Computed values

Calculations on the (010) facet of Sb₄SeTe₅ [C2/m] (film thickness 8.5 Å) with PBE (remark: doubtful: it includes the strain energy of another functional's geometry) yield a γ_surf of 0.4 J/m². With PET-OMat-S (machine-learned potential), we obtain for the (100) facet of HfTiGeSi₃ [C2] (film thickness 6.5 Å) a γ_surf of 1.6 J/m². Calculations on the (010) surface of InGaN2 [Pmc21] (17.5 Å film) with PET-OMat-S+D3(BJ) (machine-learned potential) yield a γ_surf of 1.7 J/m². With PET-OMAD-S (machine-learned potential), we obtain for the (100) facet of ZrTiO₄ [Pmma] (film thickness 7.8 Å) a γ_surf of 0.8 J/m². With PBEsol, we obtain for the (11-20) facet of InGaNAs [P3m1] (film thickness 5.6 Å) a γ_surf of 0.7 J/m². Calculations on the (010) facet of TiVSi₄ [Amm2] (film thickness 6.9 Å) with PET-OMat-S (machine-learned potential) yield a γ_surf of 1.8 J/m². Calculations on the (110) surface of Ba3Sr [Fm-3m] (10.3 Å film) with rSCAN (remark: doubtful: it includes the strain energy of another functional's geometry) yield a γ_surf of 0.3 J/m². With PET-OMAD-S (machine-learned potential), we obtain for the (11-20) facet of GaAl₃PAs₃ [R3m] (film thickness 4.0 Å) a γ_surf of 0.7 J/m². Calculations on the (010) facet of ZrGa2-type TiAl₂ (film thickness 12.2 Å) with r²SCAN (remark: doubtful: it includes the strain energy of another functional's geometry) yield a γ_surf of 1.7 J/m². With r²SCAN, we obtain for the (010) surface of BaSnS2 [P21/c] (12.0 Å film) (remark: doubtful: it includes the strain energy of another functional's geometry) a γ_surf of 0.2 J/m². With PBE, we obtain for the (100) facet of MgZnHgTe₃ [Imm2] (film thickness 11.2 Å) (remark: doubtful: it includes the strain energy of another functional's geometry) a γ_surf of 0.3 J/m². Calculations on the (101) facet of tetragonal BaFe₂As₂ [I4/mmm] (film thickness 11.3 Å) with CHGNet 0.3.0 (machine-learned potential) yield a γ_surf of 0.5 J/m².